Calculated properties

| Formula | Symmetry | Case | Method | Remark | Result |
|---|---|---|---|---|---|
| zinc-blende InP | F-43m | W on In's site, charge +1, 2 unpaired electrons, no free-carrier scattering, 1e20 defects/cm³ | PBEsol (partly with r2SCAN force constants) + T-matrix and Boltzmann transport | the same calculation in r2SCAN missed its lab check on dopants that give free carriers; the defect's scattering is probably a little low; leaves out scattering by the defect's spin or reorientation | mean defect-induced phonon scattering rate at 0.5 THz 0.032 ns⁻¹; mean defect-induced phonon scattering rate at 1 THz 1.0 ns⁻¹; mean defect-induced phonon scattering rate at 1.5 THz 16 ns⁻¹; mean defect-induced phonon scattering rate at 2 THz 44 ns⁻¹; mean defect-induced phonon scattering rate at 3 THz 9.7 ns⁻¹ |
| amorphous SiO₂ surface with an OH density of 4.1 nm⁻² | - | reaction Ru(acac)2(CO)2 → Ru(acac)2(CO)* + CO (Ru(acac)2(CO)2 = bis(acetylacetonato)dicarbonylruthenium) at a full inhibitor layer of (dimethylamino)trimethylsilane (bound by SiMe3(NMe2) + H* → SiC3H9* + C2H7N; 2.8 per nm²), less one molecule per cell,, supercell area of 1.45 nm² | HSE06-D3(BJ)//r2SCAN+rVV10 | not checked against measurements; one patch of a glass that a learned potential made; the slab has a lower form | energy of the adsorbed products relative to the separated reactants 0.75 eV; energy of the separated products relative to the separated reactants 0.90 eV |
| gas-phase reaction ZrCp2Me2 + H2O → ZrCpMe2(OH) + CpH | - | - | PBE0-D3(BJ) | not checked against measurements; the barrier from the reactants' complex may be much higher | single-step enthalpy of the transition state relative to separated reactants at 298 K 91.1 kJ/mol; ΔS^‡ of the elementary step at 298 K and 1 bar, vs. separated reactants -141 J/(mol K) |
| uncharged aqueous species [Ta(SO₃)(OH)₃(H₂O)] | - | octahedral, singlet, ligand bound by 2 O; ligand, in any protonation state: sulfite | ωB97M-V/SMD//B3LYP-D4 with 12 explicit outer waters | - | net IAO charge on the outer-sphere waters 0.26 e |
| oxidation of the Si-Ge bond in the SiGe cluster model SiH₂(GeH₃)-GeH₃ by aqueous peracetic acid | - | oxidation by a one-step mechanism, 1 mol dm⁻³ etchant, 3 explicit water molecules added | PBE0-D3(BJ)/SMD//B3LYP-D4 | this method missed its lab check; the change with temperature is unreliable; ωB97M-V's barriers for Ge and SiGe are far above those from measured etch rates | decadic logarithm of the Eyring–Polanyi rate per bond in s⁻¹ at 80 °C with etchant at 1 mol dm⁻³ -4.2 |
| Cu | Fm-3m, No. 225 | Al impurity on the (100) surface, Al atom adsorbed at the step, Al–Al spacing 7.6 Å along it, steps running along [011] between 11.4 Å terraces on non-reconstructed vicinal (9 -1 1) | PBEsol | - | z − z(unrelaxed step edge) -0.10 Å; lateral distance from the unrelaxed step edge (positive towards the lower terrace) 2.45 Å; d_min(Al-Cu) 2.43 Å |
| amorphous gallium zinc oxide with an atomic Ga:Zn ratio of 1:5 | - | O atom (bonded to 4 Zn; 3.89 Å from the defect) at interstitial H (charge -1; as H on metal; nearest metals Ga at 1.6 Å, Zn at 2.0 Å, Zn at 2.8 Å, Zn at 2.9 Å and Zn at 3.1 Å) | r2SCAN | such values missed their lab check; a learned potential made the glass; usually not the lowest form at this charge; includes a lasting rearrangement of the glass | ¹⁷O QCC (C_Q) -2.46 MHz; ηQ 0.84 |
| GaP | - | boron hopping between interstitial positions, path: the lowest for long-range travel, charge +1 | PBEsol | not checked against measurements | lowest principal value of the migration dipole tensor, P_saddle − ⟨P_ground⟩ with the ground state averaged over its orientations (positive when it dilates the lattice) -5.7 eV; middle principal value of the elastic dipole difference between the transition state and the orientational average of the ground state, positive for expansion -1.5 eV; highest principal value of the activation elastic dipole tensor (saddle point minus orientation-averaged ground state, positive for expansion) 1.1 eV |
| third intermediate in the aqueous cleavage of the Si-N bond of SiH(NH2)2-NHSiH3 (a cluster model of hydrogen-rich nitride or polysilazane) by HF2⁻ | - | 3 further explicit waters, etchant at 1 mol/L, associative path; at this point: adduct | ωB97M-V/SMD//B3LYP-D4 | - | Si–N(leaving group) Wiberg bond index 0.41; intrinsic atomic orbital partial charge on the central silicon atom 1.58 e; charge of the departing N atom in the intrinsic atomic orbital basis -0.95 e |
| β-Si₃N₄(0001) surface with OH and NH densities of 6.0 and 6.0 nm⁻², respectively | - | reaction O-[C4H12NSi]* + Ru(EtCp)2 → O-Ru(EtCp)* + [C4H12NSi]EtCp (Ru(EtCp)2 = bis(ethylcyclopentadienyl)ruthenium) at a full inhibitor layer of bis(dimethylamino)dimethylsilane (bound by SiMe2(NMe2)2 + H* → SiC4H12N* + C2H7N; 2.0 per nm²), less one molecule per cell,, supercell area of 1.50 nm² | rev-vdW-DF2//r2SCAN+rVV10 | not checked against measurements; from a constrained structure, not a true saddle; the slab has a lower form | transition-state energy relative to the separated reactants 5.04 eV; activation barrier relative to the adsorbed state 6.10 eV |
| Ba₂N | R-3m, No. 166 | r2SCAN-relaxed structure | r2SCAN + spin-orbit coupling + Boltzmann transport with a constant mean free path | the same calculation in r2SCAN missed its lab check; without dispersion, so weakly bound layers or chains may lie too far apart; so anisotropic that a polycrystal's value can lie far from the mean | weak-field ordinary Hall coefficient at 295 K with the magnetic field along the a axis -17.6 ×10⁻¹⁰ m³/C; ordinary Hall coefficient R0 in the low-field limit (T = 295 K, H ∥ c, negative for electrons) -3.23 ×10⁻¹⁰ m³/C; low-field ordinary Hall constant at 295 K, averaged over field directions (positive if hole-like) -12.8 ×10⁻¹⁰ m³/C |
| alpha-Al₂O₃ | - | fluorine atom occupying an oxygen lattice site, charge state -1, off-site F (interstitial–vacancy-like), free-carrier scattering neglected, defect concentration 1×10²⁰ cm⁻³ | HSE06 (partly with r2SCAN force constants) + T-matrix and Boltzmann transport | the same calculation in r2SCAN missed its lab check on dopants that give free carriers; the defect's scattering is probably a little low | in-plane (⊥ c) lattice thermal conductivity at 300 K 24.7 W m-1 K-1; κL ∥ c at 300 K 25.7 W m-1 K-1 |
| ZnInGaO4 | R3m | Nb on In's site, ordered model, charge +2, no free-carrier scattering, averaged over directions | HSE06 (partly with r2SCAN force constants) + T-matrix and Boltzmann transport | the same calculation in r2SCAN missed its lab check on dopants that give free carriers; the defect's scattering is probably a little low; the change in the bonds probably reaches beyond the atoms calculated; the real, disordered material conducts heat much less well | critical defect concentration for a 10% drop in κL at 300 K 3.3e+19 cm⁻³; critical defect concentration for a 50% drop in κL at 300 K 9e+20 cm⁻³ |
| rhombohedral (R3m) InGaZnO₄ in which 1.56% of the O is replaced by F ([F] = 7.7×10²⁰ cm⁻³) | - | crystal with Ga and Zn in separate layers, periodic array of neutral dopants, site beside 1 Ga and 3 Zn, at the undoped r2SCAN lattice, site symmetry 3m, no spin-orbit coupling | LAK on r2SCAN geometries | not checked against measurements; another form is close in energy, and other methods may prefer it | doping-induced valence band edge shift (aligned at the host cores) -0.053 eV; remaining spectral weight at the top of the valence band 90 %; F-projected weight of the valence-band edge 0.2 %; CBM energy of the doped crystal relative to the pristine CBM, after alignment at the host cores -0.043 eV; unfolded spectral weight of the conduction band minimum 99 %; proportion of the CBM wavefunction residing on F 0.2 % |
| Si-doped wurtzite ZnO with Si on 2.08% of cation sites and charge-compensating vacancies on 2.08% of cation sites | - | σ = 0, single SQS configuration, Zn₄₆SiO₄₈ | r2SCAN+rVV10 | - | volumetric mass density 5.643 g cm⁻³; effective frequency of polar phonons polarised perpendicular to c 391 cm^-1; effective polar-mode frequency along the c-axis 370 cm^-1 |
| gaseous AlH(NH3) | - | name: amminehydridoaluminium | ωB97M-V without VV10//ωB97X-D3(BJ) | - | molecular dipole moment 4.83 D |
| amorphous indium gallium oxide with an atomic In:Ga ratio of 1:5 | - | In atom (bonded to 5 O; 3.88 Å from the defect) at interstitial H (charge -1; as H on metal; nearest metals Ga at 1.6 Å, Ga at 2.0 Å, Ga at 2.4 Å, In at 3.1 Å and Ga at 3.2 Å) | HSE06 on r2SCAN geometries | such values missed their lab check, which had only other elements; a learned potential made the glass; usually not the lowest form at this charge | quadrupole coupling constant C_Q of ¹¹⁵In 176 MHz |
| exchange reaction WOCl₄(g) + Si₂H₆(g) → WH(O)Cl₃(g) + SiH₃SiH₂Cl(g) | - | - | ωB97M-V//ωB97X-D3(BJ) | - | Eckart tunneling correction factor for the highest transition state at 100 °C 1; Eckart tunneling correction factor for the highest transition state at 200 °C 1; Eckart tunneling correction factor for the highest transition state at 300 °C 1; Eckart tunneling correction factor for the highest transition state at 400 °C 1 |
| aqueous cleavage of the Si-H bond of Si(SiH3)(NH2)(OH)-H (a cluster model of silicon with nitrogen) by F⁻ | - | 3 additional explicit water molecules, 1 M etchant, associative mechanism | DLPNO-CCSD(T)/CBS//B3LYP-D4 plus ωB97M-V/SMD solvation | this method missed its lab check | Gibbs energy of the third reaction intermediate (adduct) minus the summed Gibbs energies of the individual reactants at 25 °C 25.8 kJ/mol; G(TS4) − G(separated reactants) for Si-H cleavage at 25 °C 79.8 kJ/mol; Gibbs energy of the fourth intermediate relative to the separated reactants (with the bond broken and a new group on the center, 25 °C) 41.9 kJ/mol; ΔG‡ of TS5 measured from the separated reactants (H-transfer step, 25 °C) 45.7 kJ/mol; Gibbs free energy of the product complex relative to the separated reactants at 25 °C -59.5 kJ/mol |
| cubic diamond (C) | - | substitutional oxygen, most favourable atomic arrangement for each defect charge | DD-r2SCAN | - | relaxation volume in charge state +1 with the Fermi level at the valence band maximum 2.7 Å3; relaxation volume for q = +1, EF at the CBM 3.5 Å3; linear strain dependence of the formation energy under in-plane biaxial tension on (001), defect charge +1, Fermi level pinned at the valence band edge -139 meV/%; lowest slope of formation energy vs. tensile strain among defect orientations, uniaxial stress along [110], charge +1, Fermi level at the valence band maximum -146 meV/%; formation energy change per unit tensile strain under [110] uniaxial stress, highest value over orientations, q = +1, EF at the valence band maximum 8 meV/% |
| pristine tungsten (100) surface | - | one impact of a neutral 15 eV He atom, normal impact, in-plane distance from the aim point 0.90 Å for outermost-layer W and 1.31 Å for W at depth 1.5 Å, sample at 0 K, depths referenced to the topmost host atom, negative outward | r2SCAN molecular dynamics | one trajectory, not a mean | depth of the impinging particle after 13.7 fs of simulation time -0.49 Å; depth of the impinging particle after 16.7 fs of simulation time -0.38 Å; depth of the impinging particle after 22.5 fs of simulation time -0.51 Å; depth of the impinging particle after 28.3 fs of simulation time -1.11 Å; depth of the impinging particle after 36 fs of simulation time -2.56 Å; depth of the impinging particle after 41 fs of simulation time -3.54 Å |
| an O vacancy near the interface of amorphous HfO2 on amorphous Al2O3 | - | 0.1 Å into the amorphous Al2O3 from interface 1, total charge +1, reaction: H in the O vacancy → the vacancy + H on a nearby anion | HISS | one path at one site in one model; not checked against measurements | forward reaction barrier 2.57 eV; reverse energy barrier 0.28 eV; total-energy change from initial to final state 2.29 eV |
| missing oxygen atom in amorphous In-Ga-Zn oxide with In, Ga and Zn in the atomic ratio 1:1:2 | - | sample #8, 162 atoms | r2SCAN | a learned potential made the glass; not checked against measurements | average energy across every O site after local relaxation only, relative to the most stable form found, +2 charge state 1.69 eV; standard deviation of the energy over all O sites at charge +2, each only locally relaxed 0.71 eV |
| m-HfO₂ | - | complex of an aluminum atom occupying a hafnium lattice site and an aluminum atom occupying a hafnium lattice site, charge -2, atom: O with 1 Al at 1.92 Å and 2 Hf at 2.11 to 2.15 Å, 1.9 Å from the defect | r2SCAN | - | ground-state q_Bader(O) -1.43 e; shift in the QTAIM atomic charge of O from its value in the defect-free crystal -0.08 e |
| ferroelectric LiTaO3 | R3c | Cl on O's site | r2SCAN with HSE06 band edges + a polaron self-interaction correction | this method missed its lab check on levels | E_ZPL (hole capture, initial charge 0) 4.89 eV; lattice reorganization energy λ (h⁺ capture, initial q = 0) 0.84 eV; average vibrational quantum for hole capture by a center of charge 0 86 meV; lower bound on the Huang–Rhys factor S for hole capture in charge state 0 9.8; classical barrier ΔEb for non-radiative hole capture in the 0 charge state 4.89 eV; emission bandwidth at 300 K for hole capture by a center of charge 0 0.66 eV |
| a shorted capacitor of wurtzite AlN (0001) between Au(111) electrodes | - | 8 cation planes thick, fcc Au strained to fit the film, abrupt single-domain model | TASK on r2SCAN+rVV10 geometries | the same calculation in r2SCAN+rVV10 missed its lab check; the electrode is strained by up to 6.6%; includes any change in the interface's bonding | electron barrier change ΔΦn upon polarization switching (away from the electrode minus toward it) 1.16 eV |
| GaN (wurtzite), Yb content 25% of cation sites | - | σ = 0, single SQS configuration, Ga₃₆Yb₁₂N₄₈ | r2SCAN+rVV10 | - | mean Bader charge on Ga atoms 1.64 e; mean Bader charge on Yb atoms 1.93 e; mean Bader charge on N atoms -1.71 e |
| clean (0001) surface of ruthenium | - | reaction HfCp(OMe)3 → C8H13HfO3* + H* (by C-H scission; HfCp(OMe)3 = (cyclopentadienyl)trimethoxohafnium), 10 Pa gas pressure, 1.01 nm² cell | transition-state theory on r2SCAN+rVV10 | this method missed its lab check on sticking probabilities; assumes that the H is carried off; crowded by its periodic images | log10(net TOF / s⁻¹) at 150 °C, without competing reactions 4.1; log10(net TOF / s⁻¹) at 250 °C, without competing reactions 4.1; log10(net TOF / s⁻¹) at 350 °C, without competing reactions 4.1; log10(net TOF / s⁻¹) at 450 °C, without competing reactions 4.0 |
| tetragonal (P42/nmc) Hf0.5Zr0.5O2 with Ba on 3.12% of the cation sites and compensating vacancies on 1.56% of the O sites | - | clamped to the polar phase's (111) plane at +1% biaxial strain, in its own lowest orientation, one quasi-random Zr16Hf15BaO63 cell | r2SCAN+rVV10 | the tetragonal cell is distorted, and is tetragonal only on average | cell volume normalised by the number of cation sites 34.04 Å3; half the trace of the in-plane stress tensor (tensile positive) 3.0 GPa |
| gas-phase ion-pair formation e⁻ + Mo(EtCp)(CO)(NO) → Mo(EtCp)(NO)⁻ + CO⁺ + e⁻ | - | - | ωB97M-V//ωB97X-D3(BJ) | not checked against measurements; the double hybrid and the other functionals disagree | thermodynamic threshold (T = 0 K) 14.85 eV |
| polar orthorhombic (Pca21) Hf0.5Zr0.5O2 with Ca on 3.12% of the cation sites and compensating vacancies on 1.56% of the O sites | - | (001) film at -2% biaxial strain, one quasi-random Zr16Hf15CaO63 cell, uniform polarization reversal through the tetragonal structure | r2SCAN+rVV10 | this method missed its lab check; real films switch at far lower fields | intrinsic coercive field from the maximum slope of the switching path, forward 10.7 MV/cm; Ec (intrinsic, max. path slope, backward) 8.5 MV/cm |
| a free-standing (100) film of 6 cation layers cut from antipolar orthorhombic (Pbca) Hf0.5Zr0.5O2 | - | indexed on a 10.0 × 5.2 × 5.1 Å cell, Hf and Zr in alternate planes, 1×2 cell, bare | HSE06 on r2SCAN+rVV10 geometries | not checked against measurements; the k-mesh can miss a band edge | bulk-referenced electron affinity (average of the two surfaces) 2.98 eV |